Computed values

The etch step (*As)(*Br)InBr2 → the surface without it + InBr3(g) (InBr3 leaving; once the site has reacted with 3 Br2) on bare InAs(110) (1.57 nm² cell) was studied in HSE06-D3(BJ)//r2SCAN+rVV10 (remark: not checked against measurements), where its reaction energy (to the separated products) equals 1.67 eV.
Within r2SCAN+rVV10, the etch step F(g) → F (on its neighbour Ge), with none of the surface's bonds parted, though Ge-Ge is stretched to 3.0 Å (the first reaction of F• near the Si-Ge back bond of (*Ge)2(*GeF)SiF) on Si0.5Ge0.5(100) (2×1) reconstruction with one F on each atom of the dimers (near the site: one Ge atom starts bonded to Si at 2.38, Ge at 2.44, Ge at 2.45, Ge at 2.45 Å, 1.22 nm² cell) (remark: not checked against measurements; its electronic state is in doubt; one random arrangement of the alloy) is found to have a reaction energy (from the separated reactants to the product) of -2.86 eV.
Within rev-vdW-DF2//r2SCAN+rVV10, the etch step (*Ge)SiBr3 → *GeBr + SiBr2(g) (SiBr2 leaving) on H-Ge(111) surface with each top Ge atom singly terminated (1.25 nm² cell) (remark: r2SCAN+rVV10 missed its lab check on desorption) is found to have a reaction energy (to the separated products) of 1.77 eV and a desorption energy of the gaseous product of 0.53 eV.
H transfer to the surface (SiH3Cl* → SiH2Cl* + H*) on the Si-terminated (112) slab of tetragonal MoSi2 with a preadsorbed Mo layer of 19.4 atoms nm⁻² (1.24 nm² cell) was studied in rev-vdW-DF2 (remark: not checked against measurements; an adsorbed state may be short-lived; it may split as it lands), where its reaction energy (each species adsorbed separately) equals -2.29 eV.
Within PBE0-D3(BJ) on r2SCAN+rVV10 geometries, the reaction Si-O + HCl → Si-Cl + H-O of one molecule with one Si-O bond in Hf2Si2O5N2 glass (at one 1.7 Å bond picked as typical, with the attacked Si bonded to 3 O and 1 N, and the leaving O to 2 Si and 1 Hf at angles of 121° and 127° to the bond) (remark: the same calculation in r2SCAN+rVV10 missed its lab check on reaction energies; a learned potential made the glass; other bonds change too; the search is unsure in glasses with a metal; the molecule splits at another bond first) is found to have a reaction energy (from the free gas and the empty glass, negative if favourable) of 2.85 eV.
Within r2SCAN+rVV10//rev-vdW-DF2, O2* dissociation to 2 O* on Ru(0001) pre-covered with 5.9 Cl atoms/nm² (1.02 nm² cell) (remark: not checked against measurements) is found to have a reaction energy (each species adsorbed separately) of -3.58 eV.
Within r2SCAN on r2SCAN+rVV10 geometries, the reaction Se-Se + H2O → Se-OH + H-Se of one molecule with one Se-Se bond in As2Se3 glass (mean over 3 typical bonds) (remark: the same calculation in r2SCAN+rVV10 missed its lab check on reaction energies; a learned potential made the glass; many such bonds gave no path) is found to have a reaction energy (from the free gas and the empty glass, negative if favourable) of 1.31 eV.
Within optB88-vdW//rev-vdW-DF2, the reaction ScCl3* + SiH3* → ScCl2* + SiH3Cl* on Sc/Si-terminated ScSi(010) (axes c < a < b) (remark: this method puts whole depositions too far uphill) is found to have a reaction energy (each species adsorbed separately) of 2.31 eV.
the reaction SiCl2I* → SiClI* + Cl* on Ni/Si-terminated NiSi(010) (axes b < a < c) was studied in optB88-vdW//rev-vdW-DF2 (remark: not checked against measurements), where its reaction energy (each species adsorbed separately) equals -0.73 eV.
CH2C* → CHC* + H* on D0₂₃-ZrAl3(110), Al-terminated was studied in RPBE//rev-vdW-DF2 (remark: not checked against measurements), where its reaction energy (each species adsorbed separately) equals 0.60 eV.
The reaction SiH3* → SiH2* + H* (further dissociation; following SiH3(NiPr2) → SiH3* + NiPr2*; the grafted Si is bonded to one O of the surface) on bare (10-10)-oriented wurtzite ZnO substrate (1.34 nm² cell) was studied in HSE06-D3(BJ)//r2SCAN+rVV10 (remark: not checked against measurements), where its reaction energy equals -0.53 eV and its reaction energy (to the product, at the best site found) equals -0.79 eV.
the reaction Al(C2H5)2F* → Al(C2H5)2* + F* on Al-terminated NiAl(100) was studied in rev-vdW-DF2 (remark: this method puts whole depositions too far uphill), where its reaction energy (each species adsorbed separately) equals -0.11 eV.